Computed values

Within LAK on r²SCAN geometries, a Ga atom (bonded to 4 O at 1.79 to 1.93 Å) in amorphous InGaZnO4 of low density (5.53 g/cm³) (defect-free, quenched sample 5) (remark: such values missed their lab check; a learned potential made the glass) is found to have a C_Q(⁷¹Ga) of 25.8 MHz. Within r2SCAN, interstitial hydrogen in amorphous indium gallium zinc oxide (In:Ga:Zn = 2:1:3) (charge +1, as a hydroxyl whose O is bonded to Zn at 2.06 Å, In at 2.08 Å, Zn at 2.14 Å, with the next O 1.49 Å from H) (remark: a learned potential made the glass; this method's wavenumbers just missed their lab check) is found to have a harmonic ν(O-H) of 2371 cm⁻¹, a r(O–H) of 1.037 angstrom and a Bader charge on H of 0.62 e. gaseous YHEt2 (name: diethylhydridoyttrium) was studied in B2GP-PLYP-D3(BJ)//ωB97X-D3(BJ) (remark: not checked against measurements), where its vertical ionisation energy (VIE) equals 8.00 eV, its adiabatic IE with rearrangement upon ionization equals 7.23 eV, its electron affinity (adiabatic, anion rearranged) equals 0.53 eV and its vertical detachment energy of the rearranged negative ion equals 0.86 eV. Within r²SCAN+rVV10, a C atom (bonded to H and 2 C; one of 5 alike) of intact adsorbed aniline on bare GaN(10-10) (coverage 1.01 per nm²) is found to have a bonded C–H distance of 1.08 angstrom, an interatomic distance between bonded C atoms of 1.39 angstrom and a height z (z = 0 at the top heavy atom of the adsorbate-free surface) of 3.0 angstrom. Within HSE06-D3(BJ) on r²SCAN+rVV10 geometries, the GaSe(1L)/Ga2Se3(1L) stack (polar Ga2Se3, α-In2Se3 prototype) (1×1 on 1×1 cells, the polar layer strained to fit, the polar layer's dipole away from GaSe, which lies on its sixfold side) (remark: not checked against measurements) is found to have an out-of-plane electrostatic potential difference Δφ, vacuum above minus below of -1.311 V. Br on O's site in monoclinic HfO2 [P21/c] (on the O site with 3 Hf neighbours at a mean 2.08 Å, net spin 1 μB at charge 0 and 0 μB at charge -1) was studied in r2SCAN (remark: one charge would lose its carrier to a band; the host also self-traps holes; such energies were too low in their lab check), where its Eem for hole capture at q = -1 (vertical, if radiative) equals 4.09 eV. NbCoSi [Pnma, no. 62] (r2SCAN structure, axes b < a < c) was studied in HSE06 + Boltzmann transport with a constant mean free path (remark: the same calculation in r2SCAN missed its lab check; the mean Hall coefficient's sign depends on the scattering that is assumed), where its ordinary low-field Hall coefficient RH for B ∥ a at 295 K (negative for electrons) equals -8.21 ×10⁻¹⁰ m³/C, its initial slope dρ_H/dB of the ordinary Hall resistivity for B ∥ b at 295 K (negative if electron-like) equals 10.2 ×10⁻¹⁰ m³/C, its weak-field ordinary Hall constant at 295 K for a c-axis field (positive if hole-like) equals 3.12 ×10⁻¹⁰ m³/C and its orientation-averaged normal Hall coefficient at 295 K (low field, negative for n-type conduction) equals 1.71 ×10⁻¹⁰ m³/C. Hf(NMe2)4 adsorbed on bare NiSi(010), in the setting Pnma, whose b is the shortest axis (coverage 0.44 per nm², intact) was studied in vdW-DF2 (remark: not checked against measurements; partly dissociated, with a bond stretched by over 18%; the thin slab distorts; the surface is metastable, as it has a lower form), where its adsorption energy E_ads (negative = exothermic) equals -1.83 eV. Within DD-RSH-CAM, Ce_{Zr} in t-ZrO2 (remark: not checked against measurements) is found to have an E_ZPL (hole capture, initial charge -1) of 4.34 eV, a Franck–Condon relaxation energy on hole trapping by the -1 charge state of 1.16 eV, an average phonon energy for hole capture in charge state -1 of 72 meV, a lower-bound estimate of the Huang–Rhys parameter S for hole trapping in charge state -1 of 16.0, a crossing-point barrier for nonradiative multiphonon hole capture by the center in charge state -1 of 2.19 eV and a photoluminescence peak energy for radiative recombination of a valence-band hole with the defect in charge state -1 of 3.18 eV. Within HSE06, an interstitial O2 molecule in amorphous In-Ga-Zn oxide (In:Ga:Zn = 2:1:1) (at a site beside a void where it rests at charge 0 as a triplet O2 molecule, with O bonded to In at 2.61 Å, and O bonded to Zn at 2.30 Å, Fermi level at the conduction band minimum, against O2 gas) (remark: a learned potential made the glass; not checked against measurements, and a related check on crystals missed; without dispersion; one site in one model; includes a lasting rearrangement of the glass) is found to have a charged-state formation energy (q = -1) of 0.64 eV and a charged-state formation energy (q = -2) of -0.03 eV. RuO2(a) → RuO(a) + O(a) on the Ru(0001) surface with a preadsorbed oxygen density of 3.9 atoms/nm² (1.02 nm² cell) was studied in r²SCAN+rVV10//rev-vdW-DF2 (remark: the same calculation in rev-vdW-DF2 missed its lab check on clean surfaces' barriers; the layer rearranges into a higher form than its reference, and a lower one may exist; any barrier to entering the layer is left out), where its apparent activation barrier, referenced to the gas-phase reactant equals -4.12 eV. Within B3LYP-D4/C-PCM, the second transition state in the aqueous cleavage of the Si-N bond of Si(NH2)3-N(SiH3)2 (a cluster model of silicon nitride) by water (helped by NH4⁺) (3 further explicit waters, etchant at 1 mol/L, associative path; at this point: H transfer) is found to have a Si–N_LG distance (LG: leaving group) of 1.776 angstrom and an unsigned wavenumber of the imaginary mode of 713 cm⁻¹. Within transition-state theory on r²SCAN+rVV10, bis(cyclopentadienyl)ruthenium adsorbed on a full inhibitor layer of butanal (bound by butanal → C4H8O*; 0.9 per nm²) on amorphous Si3N4 with 4.3 NH2 and 4.3 NH per nm² (1.16 nm² cell, gas at 10 Pa) (remark: not checked against measurements; one patch of a glass that a learned potential made; the slab has a lower form; with estimated vibrations) is found to have a common logarithm of the fraction of sites occupied by the intact molecule at equilibrium at 250 °C, disregarding reactions of -4.3. Within r²SCAN+rVV10, a free-standing wurtzite (P6_3mc) ZnO(0001) slab with 6 cation layers (2×2 cell, with 2 × (Cl⁻ added on the positive face and H⁺ added on the negative face) per 36 Å² cell) (remark: not checked against measurements) is found to have an interlayer relaxation between cation layers 1 and 2 relative to the bulk (numbered from the positive polar surface) of 1.2 %, an interlayer relaxation between cation layers 2 and 3 relative to the bulk (numbered from the positive polar surface) of 0.2 %, an interlayer relaxation between cation layers 3 and 4 relative to the bulk (numbered from the positive polar surface) of 0.4 %, an interlayer relaxation between cation layers 4 and 5 relative to the bulk (numbered from the positive polar surface) of 0.3 % and an interlayer relaxation between cation layers 5 and 6 relative to the bulk (numbered from the positive polar surface) of 0.6 %. tmeda adsorbed on Co(0001) (tmeda: tetramethylethylenediamine) was studied in optB88-vdW//rev-vdW-DF2 (remark: the same calculation in rev-vdW-DF2 missed its lab check on binding energies), where its Gibbs adsorption energy within the harmonic approximation at 200 °C and 10 Pa equals -0.08 eV, its Gibbs adsorption energy within the harmonic approximation at 300 °C and 10 Pa equals 0.22 eV and its Gibbs adsorption energy within the harmonic approximation at 400 °C and 10 Pa equals 0.51 eV. Tricarbonyl(trimethylenemethane)ruthenium adsorbed on a full inhibitor layer of acetylacetone (enol) (bound by Hacac + OH* → C5H7O2* + H2O; 2.0 per nm²), less one molecule per cell, on amorphous TiO2 surface with an OH density of 4.1 nm⁻² (1.46 nm² cell, gas at 10 Pa) was studied in transition-state theory on optB88-vdW//r²SCAN+rVV10 (remark: not checked against measurements; one patch of a glass that a learned potential made; with estimated vibrations), where its common logarithm of the fraction of sites occupied by the intact molecule at equilibrium at 250 °C, disregarding reactions equals -5.2. the gas-phase ion-pair formation e⁻ + LiMe → Li⁺ + CH3⁻ + e⁻ was studied in CCSD(T)//ωB97X-D3(BJ) (remark: not checked against measurements), where its thermochemical threshold at 0 K equals 7.35 eV. the gas-phase reaction B(NiPr2)3 → B(NHiPr)(NiPr2)2 + propene was studied in transition-state theory on ωB97M-V//PBE0-D3(BJ) (remark: not checked against measurements), where its base-10 logarithm of the high-pressure limiting rate constant (in s⁻¹) at 200 °C equals -18.0, its base-10 logarithm of the high-pressure limiting rate constant (in s⁻¹) at 300 °C equals -12.4 and its base-10 logarithm of the high-pressure limiting rate constant (in s⁻¹) at 400 °C equals -8.4. Within rev-vdW-DF2, an adlayer of OH on Hf/N-terminated HfN(100) (1.03 nm² cell) (remark: not checked against measurements; the program warned about an electronic state) is found to have an E_f per adsorbate at 1.0 nm⁻² (average, referenced to H2O(g) and H2(g)) of -1.73 eV, an E_f per adsorbate at 3.9 nm⁻² (average, referenced to H2O(g) and H2(g)) of -1.84 eV, an E_f per adsorbate at 5.8 nm⁻² (average, referenced to H2O(g) and H2(g)) of -1.83 eV, an E_f per adsorbate at 7.8 nm⁻² (average, referenced to H2O(g) and H2(g)) of -1.84 eV, an E_f per adsorbate at 9.7 nm⁻² (average, referenced to H2O(g) and H2(g)) of -1.82 eV and an E_f per adsorbate at 11.7 nm⁻² (average, referenced to H2O(g) and H2(g)) of -1.72 eV. Ce-substituted Pca2₁ Hf0.5Zr0.5O2, 6.25% of cation sites ((001) film at -1% biaxial strain, one quasi-random Hf15Zr15Ce2O64 cell, uniform polarization reversal with oxygen crossing the cation planes, through Pbcm) was studied in HSE06 on r²SCAN+rVV10 geometries, where its calculated E_gap (at the transition state) equals 3.96 eV. One He atom in amorphous SiCN:H with a hydrogen content of 21 at.% (simulation cell Si46N32C26H28) was studied in PBE0-D3(BJ) on r²SCAN+rVV10 geometries (remark: not checked against measurements; the glass is a bond-switching model), where its E(host + gas) − E(host) − E(free gas) at the most stable site (median of 5 cells) equals -0.03 eV. CO on the (101) surface of α-cristobalite SiO2 carrying 4.9 Si–CH3 groups per nm² (coverage 0.61 per nm², reacted: C2H3O (with CH3 from the surface, on Si)) was studied in HSE06-D3//r²SCAN+rVV10 (remark: not checked against measurements; other products may be lower), where its reactive adsorption energy E_ads vs. gas-phase adsorbate (more negative = stronger binding) equals -0.17 eV. A top Sc atom (originally bonded to 6 F) carrying 2 CH3 (the surface has 2 F fewer) on ScF3(100) at its sixfold site (1.62 nm² cell) was studied in r²SCAN+rVV10, where its Bader charge on Sc equals 2.11 e, its total ligand charge by Bader partitioning equals -1.12 e, its outward displacement of the Sc atom equals 0.10 angstrom, its shortest Sc–surface bond length equals 2.03 angstrom and its number of bonds still linking the Sc atom to the surface equals 4. F on O's site in amorphous In-Ga-Zn oxide (In:Ga:Zn = 3:2:1) (Fermi level at the conduction band minimum, against ½F2 and ½O2) was studied in HISS (remark: a learned potential made the glass; not checked against measurements), where its SD of E_form over sites (charge state +1) equals 0.33 eV. A Zn atom (neighbours O at 1.88, 1.89 and 1.92 Å; nearest metal Ga at 3.00 Å; 2.76 Å from the defect) at an O vacancy (charge +2; the missing O was bonded to 1 In and 3 Zn; nearest metals Zn at 2.2 Å, In at 2.4 Å, Zn at 2.8 Å, Ga at 3.0 Å and Zn at 3.0 Å) in amorphous mixed oxide of indium, gallium and zinc in the atomic proportions 1:3:6 was studied in r2SCAN (remark: such values missed their lab check; a learned potential made the glass), where its ⁶⁷Zn quadrupolar coupling constant C_Q equals 55.1 MHz and its asymmetry parameter of the nuclear quadrupole interaction equals 0.07. interstitial Cu in amorphous HfO2 (charge +1, mean over cells) was studied in RPA on r²SCAN's orbitals (remark: not checked against measurements; a learned potential made the glass; a lower path may be missing; from 1 of 4 cells), where its shift relative to r2SCAN in the migration barrier over 10 Å from the lowest site equals 0.08 eV. gaseous SnMe3F (name: fluorotrimethyltin) was studied in r²SCAN-D4//ωB97X-D3(BJ) (remark: not checked against measurements; the ion is at best metastable), where its anion vertical detachment energy equals 1.52 eV. A Ga atom (bonded to 5 O at 1.90 to 2.23 Å) in amorphous indium gallium oxide with an atomic In:Ga ratio of 2:1 (defect-free, quenched sample 2) was studied in r2SCAN (remark: such values missed their lab check; a learned potential made the glass), where its C_Q(⁷¹Ga) equals 9.5 MHz and its asymmetry parameter of the nuclear quadrupole interaction equals 0.70. (CH3)2NNH2/Ir(111) was studied in rev-vdW-DF2, where its adsorption zero-point energy difference, adsorbed minus free state equals 0.08 eV, its net atoms-in-molecules (AIM) charge of the adsorbate equals 0.30 e, its adsorption-induced work function change at a coverage of one adsorbate per 1.03 nm² equals -1.88 eV and its upper end of the adsorbate's harmonic vibrational spectrum equals 3373 cm⁻¹. Within PBE0-D3(BJ)//ωB97X-D3(BJ), the NH2⁺ + ZrCl(NH2)2 + 2e⁻ fragmentation channel of gas-phase ZrCl(NH2)3 under electron impact (remark: not checked against measurements) is found to have a thermochemical threshold at 0 K of 15.22 eV. Within RPBE-D3//r²SCAN+rVV10, EtOH adsorbed on Ge(100)-(2×1), with one OH and one H on each dimer, and every OH on the same side of the row (coverage 0.78 per nm², intact) (remark: not checked against measurements) is found to have an adsorption energy E_ads (negative = exothermic) of -0.70 eV. Within HSE06-D3(BJ)//r²SCAN+rVV10, the etch step (*Si)3Si• + Br2(g) → (*Si)3SiBr + Br(g) (the dangling bond taking Br from Br2) on H-terminated Si(111) (one H per surface Si atom) (1.15 nm² cell) (remark: not checked against measurements; its electronic state is in doubt) is found to have an energy required to desorb the volatile reaction product of 0.44 eV.